DFT results

- e + BHI → I + BH+ + 2e (dissociative ionization, gas phase): ωB97M-V//ωB97X-D3(BJ) (remark: not checked against measurements) minimum energy thermochemically required for the reaction at 0 K 12.40 eV
- F on O's site in amorphous In-Ga oxide (In:Ga = 1:1), at an O site originally bonded to Ga at 1.82 Å, Ga at 2.01 Å, In at 2.16 Å, In at 2.20 Å: HISS (remark: a learned potential made the glass; not checked against measurements; one site in one model) E_CBM - E(−1/+1) -0.81 eV
- (2×1)-reconstructed Si0.5Ge0.5(100) surface with each dimer atom terminated by one hydrogen atom, etch step (*Ge)2(*GeH)SiH + HF(g) → (*Ge)(*GeH)SiHF + *GeH (HF breaking the Si-Ge back bond), at the Si that starts bonded to H at 1.49, Ge at 2.38, Ge at 2.39 and Ge at 2.45 Å, whose 2.39 Å bond breaks, 1.22 nm² cell: transition-state theory on RPBE//r2SCAN+rVV10 (remark: r2SCAN+rVV10 missed its lab check on barriers; one random arrangement of the alloy) base-10 logarithm of the reaction rate in s⁻¹ per unoccupied site, starting from the gaseous reactant at 1 Torr and 25 °C -22.9, base-10 logarithm of the reaction rate in s⁻¹ per unoccupied site, starting from the gaseous reactant at 1 Torr and 250 °C -11.7, base-10 logarithm of the reaction rate in s⁻¹ per unoccupied site, starting from the gaseous reactant at 1 Torr and 600 °C -5.6
- amorphous In-Ga-Zn-O (In:Ga:Zn = 1:1:2), O atom (bonded to 1 In and 3 Zn; 3.09 Å from the defect) at interstitial H (charge +1; as a hydroxyl; nearest metals Ga at 2.3 Å, Zn at 2.4 Å, Ga at 2.7 Å, Zn at 2.9 Å and Ga at 3.6 Å): r2SCAN (remark: such values missed their lab check; a learned potential made the glass) ¹⁷O NMR quadrupolar coupling parameter C_Q 0.73 MHz, asymmetry parameter η of the electric field gradient tensor 0.85
- F-covered α-cristobalite SiO2(101), 4.9 F per nm², reaction Si* + F* + Al(CH3)3(g) → Si(CH3)* + AlF(CH3)2(g) at a top Si atom (originally bonded to 3 O and 1 F), 1.63 nm² cell: HSE06-D3(BJ)//r2SCAN+rVV10 (remark: not checked against measurements) ΔE_rxn for the ligand-uptake step -0.77 eV
- monoclinic HfO2(-111) hydroxylated to 2.3 bridged and 2.3 terminal OH groups/nm², O atom (bonded to C, and to Hf of the surface) of intact adsorbed hexafluoroacetylacetone (enol), coverage 0.76 per nm²: PBEsol ΔSCF on r2SCAN+rVV10 geometries (remark: its lab check passed, but had no case like this; at best metastable, as a reacted form is lower; a bond of the surface opens) oxygen 1s ionisation energy referred to the adsorbate-free surface's vacuum level after calibration against a single measured line 536.83 eV, O 1s binding energy shift relative to the substrate peak 1.48 eV
- monoclinic zirconia (P2_1/c, #14), substitutional ruthenium impurity at the zirconium site, net spin 1 μB at charge -3 and 0 μB at charge -4, in a metastable form at charge -3: HSE06 (remark: one charge is never the lowest (negative U); a lower electronic state was found; the host also self-traps holes; such energies were too low in their lab check) Eem for hole capture at q = -4 (vertical, if radiative) 2.99 eV
- interstitial H in amorphous In-Ga-Zn oxide (In:Ga:Zn = 5:1:6), charge +1, as a hydroxyl whose O is bonded to Zn at 1.94 Å, Zn at 2.22 Å, In at 2.26 Å, with the next O 1.71 Å from H: r2SCAN (remark: a learned potential made the glass; this method's wavenumbers just missed their lab check) ω(O-H), harmonic stretch 3176 1/cm, R_O-H 0.991 angstrom, net atomic charge of H from Bader analysis 0.60 e